DFT results

[rev-vdW-DF2] Ru(chd) adsorbed on Ru(0001) precovered with 1.9 C6H6 per nm², 1.59 nm² cell, chd: 1,3-cyclohexadiene (remark: this method missed its lab check on clean surfaces): formation energy relative to Ru(s), CH4(g) and H2(g) = 5.96 eV
[HSE06 hybrid DFT] O-vacancy defect near the interface between Si4O5N2 and Si(001), d = 0.4 Å into a-Si4O5N2 from interface 2, 2 Si nearest neighbors, EF − EV(Si) = 0, O2-molecule chemical potential (remark: one site in one model; not checked against measurements): defect formation energy in charge state 0 = 4.88 eV
[RPBE//rev-vdW-DF2] SiClCH3/Co(0001) (remark: the same calculation in rev-vdW-DF2 missed its lab check): formation energy with CH4(g), SiH4(g), HCl(g) and H2(g) as reference species = -0.87 eV
[rev-vdW-DF2] MoHCp adsorbed on Mo(111) (remark: this method missed its lab check): formation energy relative to Mo(s), CH4(g) and H2(g) = 2.89 eV
[HSE06 hybrid DFT] F occupying the oxygen site in amorphous 3:1:2 In-Ga-Zn oxide, averaged over sites, EF = CBM, ½F2 and ½O2 references (remark: a learned potential made the glass; not checked against measurements; some sites trap no further electrons): formation energy in charge state +1 = -1.02 eV
[r2SCAN meta-GGA] interstitial O in amorphous InGaZnO4, at a site where it rests at charge 0 as a peroxide ion, with O bonded to In at 2.22 Å, and O bonded to Ga at 1.92 Å, Ga at 2.08 Å, In at 2.39 Å, Fermi level at the conduction band minimum, against ½O2 (remark: a learned potential made the glass; not checked against measurements, and a related check on crystals missed; one site in one model): formation energy in charge state 0 = 1.16 eV
[RPBE//rev-vdW-DF2] Zr(CH3)Cp2 adsorbed on Si-terminated ZrSi2(021) (axes c < a < b) (remark: the same calculation in rev-vdW-DF2 missed its lab check): formation energy relative to Zr(s), CH4(g) and H2(g) = 12.01 eV
[r2SCAN+rVV10//rev-vdW-DF2] Ti(CH3CH(CH3)O)(CH3C(CH3)O) adsorbed on N/Ti-terminated TiN(100) (remark: the same calculation in rev-vdW-DF2 missed its lab check): formation energy ΔEf with respect to solid titanium and gaseous CH4, H2O and H2 = 1.76 eV
[rev-vdW-DF2] cyclo[CCCHCHCHCH] surface species on rhodium (211) (remark: this method missed its lab check): energy of formation from CH4(g) and H2(g) = 5.30 eV
[HSE06 (relaxed in HSE06)] F at an interstitial site in amorphous Ga-Zn oxide (Ga:Zn = 2:1 at. ratio), site occupied as fluoride at defect charge -1, F shared by two Ga cations 1.93 and 1.99 Å away, electron chemical potential at the CBM, ½F2 reference state (remark: a learned potential made the glass; not checked against measurements; one site in one model): formation energy in charge state -1 = -3.48 eV
[r2SCAN+rVV10//rev-vdW-DF2] CF3C(O)CCO/Ir(211) (remark: the same calculation in rev-vdW-DF2 missed its lab check): formation energy with H2O(g), CH4(g), HF(g) and H2(g) as reference species = 6.55 eV
[r2SCAN+rVV10//rev-vdW-DF2] NH2N/Cu(111) (remark: the same calculation in rev-vdW-DF2 missed its lab check): energy of formation from NH3(g) and H2(g) = 2.22 eV